DFT results

ordered Sc0.5Al0.5N (P-4m2), (001)-plane biaxial strain: +1% by evGW0@r2SCAN → computed direct gap E_g,dir 4.558 eV
GaNaS2 (I-42d), in the AgGaS2 lattice by r2SCAN0+SOC → computed direct gap E_g,dir 5.314 eV
HfCdCu2Se2Te2 (Fmm2) by HSE06 → computed direct gap E_g,dir 1.701 eV
CaSO4 (Cmcm) by HSE06 → computed direct gap E_g,dir 7.577 eV
CdAg2Se4 (I41/a), pressure: 8 GPa by HSEsol → computed direct gap E_g,dir 1.203 eV
Zr2ScKO6 (Imm2) by PBEsol → computed direct gap E_g,dir 3.776 eV
zinc blende InP, +2.4% strain applied along the [110] axis by r2SCAN0 → computed direct gap E_g,dir 2.106 eV [measured: unstrained InP (sphalerite, F-43m): band gap 1.35 eV (at Γ)]
Zn3HgCa2O6 (P3m1) by MS2 (remark: doubtful: the gap is so narrow that the bands may be crossed or inverted) → computed direct gap E_g,dir 0.127 eV
Cd6SSeTe4 (P3m1) by HSE06 → computed direct gap E_g,dir 1.076 eV
Ga2Ag2SeSTe2 (C2), (001)-plane biaxial strain: +1% by r2SCAN → computed direct gap E_g,dir 0.940 eV
TlLi2PO4 (I-42m) by r2SCAN → computed direct gap E_g,dir 3.918 eV
TiHf2GeC4 (P3m1), in the Hf2TiSiC4 lattice by HSE06 → computed direct gap E_g,dir 1.857 eV
AsP3 (R3) by QSGW → computed direct gap E_g,dir 2.124 eV
CaAg2SiSSe3 (Cm) by BEEF-vdW → computed direct gap E_g,dir 1.462 eV
GaCuSe2 (P42/m) by r2SCAN+rVV10 → computed direct gap E_g,dir 2.376 eV [measured: GaCuSe2 (chalcopyrite, I-42d): band gap 1.7 eV]
RaS2 (C2/c) by HISS → computed direct gap E_g,dir 3.430 eV, shear modulus (VRH average) 13.81 GPa, isotropic Young's modulus in the Voigt–Reuss–Hill (VRH) scheme 36.79 GPa, ν_VRH 0.332, polycrystalline longitudinal elastic wave velocity v_l 3.294 km/s, polycrystalline transverse sound velocity 1.652 km/s
BaTiO3 (Amm2), +3.38% shear strain between [100] and [001] by B3PW91 → computed direct gap E_g,dir 4.598 eV [measured: unstrained BaTiO3 (tetragonal, P4mm): smallest direct gap 3.05 eV (single crystal, 298 K, from k^2 extrapolation, optical absorption edge)]
MgAgCsTe2 (I-4m2) by HSE06 → computed direct gap E_g,dir 2.480 eV
RhAsSe (P213), +1.5% biaxial strain in the (111) plane by r2SCAN → computed direct gap E_g,dir 1.439 eV
half-Heusler ZrPdGe (F-43m) by PBEsol → computed direct gap E_g,dir 1.230 eV
BiSb3P4Se4 (P1), on the lattice of BiSb3P4S4 by M06-SX → computed direct gap E_g,dir 1.537 eV
BiSbSeTe2 (C2/m) by HLE17 → computed direct gap E_g,dir 0.597 eV
Be2Sn2SSe3 (P3m1) by GW (G0W0 from HSE06) → computed direct gap E_g,dir 1.100 eV
Mg4SSe3 (I-42m) by DD-r2SCANH → computed direct gap E_g,dir 4.741 eV